Calculated properties

compound	space group	case	theory	remark	result
non-crystalline In-Ga oxide of metal composition In:Ga = 3:1	-	O atom (bonded to 2 In and 1 Ga; 2.74 Å from the defect) at an O vacancy (charge 0; the missing O was bonded to 3 In and 1 Ga; nearest metals In at 1.9 Å, In at 2.2 Å, In at 2.5 Å, Ga at 3.1 Å and Ga at 3.5 Å)	LAK on r²SCAN geometries	such values missed their lab check; a learned potential made the glass; it may ionize in a larger cell; includes a lasting rearrangement of the glass	quadrupole coupling C_Q of ¹⁷O 5.15 MHz
amorphous HfO2 with 6.7 OH per nm²	-	reaction [C4H12NSi]* + Ru(tmm)(CO)3 → [C4H12NSi]Ru(tmm)(CO)2* + CO (Ru(tmm)(CO)3 = tricarbonyl(trimethylenemethane)ruthenium) at a full inhibitor layer of bis(dimethylamino)dimethylsilane (bound by SiMe2(NMe2)2 + H* → SiC4H12N* + C2H7N; 1.7 per nm²), 1.19 nm² cell	rev-vdW-DF2//r²SCAN+rVV10	not checked against measurements; one patch of a glass that a learned potential made	reaction energy (from the separated reactants to the adsorbed products) 1.23 eV; reaction energy (from the separated reactants to the separated products) 1.23 eV
P substituting for Co at the coincidence interface of Si-terminated CoSi2(111) with Ti(0001)	-	0.86 nm² of interface per solute atom, supercell with 7:12 surface cells, rotation angle 10.9°, in-plane strains in Ti of -2.2% and -2.2%	RPBE	not checked against measurements; an idealized interface, with no sites tried inside the Ti; the partner has distorted; the interface was relaxed in a higher electronic state	segregation energy from a substitutional site in bulk CoSi2 (negative if bound) (most stable site) -0.18 eV
isolated neutral S–Fe atom pair	-	lowest state found, head-on (180° c.m. scattering), c.m. energies	scalar-relativistic r²SCAN	not checked against measurements	distance of closest approach (at 1000 eV) 0.4676 Å; distance of closest approach (at 3000 eV) 0.3116 Å
gas-phase reaction BCl2(NiPr2) → BCl2(NHiPr) + propene	-	-	CCSD(T)//PBE0-D3(BJ)	not checked against measurements	activation enthalpy at 298 K (one step) 319.3 kJ/mol
bare Ru(0001) surface	-	reaction RuO4 → RuO3* + O*, at a gas pressure of 10 Pa, in a 1.01 nm² simulation cell	transition-state theory on optB88-vdW//r²SCAN+rVV10	r2SCAN+rVV10 missed its lab check on sticking probabilities; a higher saddle may lie on the way; a lower, reacted state exists; its electronic state is in doubt; other bonds change too; the path was followed in a higher electronic state	log10 of the net rate per site in s⁻¹, ignoring competing reactions (150 °C) 4.3; log10 of the net rate per site in s⁻¹, ignoring competing reactions (250 °C) 4.3; log10 of the net rate per site in s⁻¹, ignoring competing reactions (350 °C) 4.2; log10 of the net rate per site in s⁻¹, ignoring competing reactions (450 °C) 4.1
N on O's site in amorphous InGaZnO4	-	at an O site originally bonded to Ga at 1.82 Å, In at 2.10 Å, In at 2.11 Å	DFT (r2SCAN)	a learned potential made the glass; not checked against measurements, and a related check on crystals missed; the RPA puts such levels lower in energy; one site in one model; in a larger cell the conduction band may take its electrons	transition level below conduction band (+1/-1) 0.53 eV
Ir	#225	Ti on one Ir site paired with O displaced from the center of a second, vacant Ir site, supercell of 108 sites, pair distance 1.87 Å, ideal sites 2.72 Å apart, 2 shared host neighbours, O with 2 neighbouring Ir	DFT (r2SCAN)	-	shortest O-Ir distance 2.02 Å; displacement of O off the lattice site 1.15 Å
Ti-O bond-breaking reaction in wet etching of Ti silicate by aqueous HF (cluster model Ti(OH)3-OSi(OH)3)	-	pathway with the entering group first bound to the metal, at 1 M etchant with 3 more explicit waters	ωB97M-V/SMD//B3LYP-D4	this method missed its lab check; includes the metal's uptake of water; the metal may hold too few waters; forms with a further bridge, which can be much lower, were left out	Gibbs energy of the reactant complex relative to the separated reactants (25 °C) 13.6 kJ/mol; Gibbs energy of the first transition state relative to the separated reactants (Ti-F forms and H transfer, 25 °C) 17.3 kJ/mol; Gibbs energy of the first intermediate relative to the separated reactants (with the bond whole and a new group other than water on the metal, 25 °C) -31.6 kJ/mol; Gibbs energy of the second transition state relative to the separated reactants (H transfer, 25 °C) 3.5 kJ/mol; Gibbs energy of the second intermediate relative to the separated reactants (with the bond whole and a new group other than water on the metal, 25 °C) -1.2 kJ/mol; Gibbs energy of the third transition state relative to the separated reactants (Ti-O breaks, 25 °C) 4.2 kJ/mol
the reaction H2* → 2 H* on Mo(321) precovered with 13.5 H per nm²	-	1.11 nm² cell	RPBE//rev-vdW-DF2	not checked against measurements	reaction energy (each species adsorbed separately) -0.59 eV
the gas-phase dissociative electron attachment e⁻ + SiEt → Si⁻ + C2H5	-	-	r²SCAN-D4//ωB97X-D3(BJ)	not checked against measurements	thermochemical threshold energy at 0 K 1.09 eV
polar orthorhombic (Pca21) Hf0.5Zr0.5O2 with Y on 6.25% of the cation sites, Gd on 6.25% of the cation sites and compensating vacancies on 3.12% of the O sites	-	stress-free, one quasi-random Hf14Zr14Y2Gd2O62 cell, uniform polarization reversal with oxygen crossing the cation planes, through Pbcm	r²SCAN+rVV10	not checked against measurements	switching barrier 166.8 meV per formula unit; energy of the reversed state relative to the start, with the dopants left in place 22.8 meV per formula unit; spontaneous polarization (half the charge switched along c) 69.9 μC/cm²
amorphous indium gallium zinc oxide with an atomic ratio of In:Ga:Zn = 1:2:1	-	O atom (bonded to 1 In and 2 Ga; 2.46 Å from the defect) at interstitial H (charge -1; as a hydroxyl; nearest metals Ga at 2.5 Å, Ga at 2.6 Å, Ga at 2.9 Å, Ga at 3.0 Å and Zn at 3.2 Å)	LAK on r²SCAN geometries	such values missed their lab check; a learned potential made the glass; metals trap two of the electrons, and in HSE06 such forms are almost never as stable as charge +1	quadrupole coupling C_Q of ¹⁷O 4.11 MHz
bare CoSi2(111), ending in a Si-Co-Si trilayer	-	Si atom (in C6H18N3Si; bonded to 3 N, and to Co of the surface) of reacted SiH(NMe2)3 (split into C6H18N3Si (on Co and Si) and H (on Co)), coverage 0.91 per nm²	PBEsol ΔSCF on r²SCAN+rVV10 geometries	not checked against measurements; other products may be lower	core-level Si 2p3/2 binding-energy shift (relative to Si bonded to H and 3 N in gaseous SiH(NMe2)3, after adding the adsorbate-free surface's work function) 0.43 eV
pristine α-Al2O3(0001)	-	surface Al atom (bonded to 3 O, and to O of the adsorbate; 0.4 Å above the adsorbate-free surface's top heavy atom) beside reacted AlMe2(OiPr) (split into C4H10AlO (on Al and O) and CH3 (on Al)), surface coverage 0.73 nm⁻²	r²SCAN ΔSCF on r²SCAN+rVV10 geometries	its lab check passed, but had no case like this; other products may be lower	core-level Al 2p3/2 binding-energy shift (relative to the substrate's own line) 0.24 eV; initial-state part of the Al 2p3/2 shift (relative to the substrate's own line) -0.08 eV; final-state (screening) part of the Al 2p3/2 shift (relative to the substrate's own line) 0.32 eV
Al0.67Sc0.33N, layered hexagonal, buckling suppressed by constraint, La dopant on 8.33% of cation sites	-	pinned to the wurtzite polymorph's (0001) surface mesh, biaxial in-plane strain of +3%, cation disorder from a single Al28Sc16La4N48 SQS	HSE06 on r²SCAN+rVV10 geometries	this method missed its lab check	computed band gap (counting any defect levels) 2.16 eV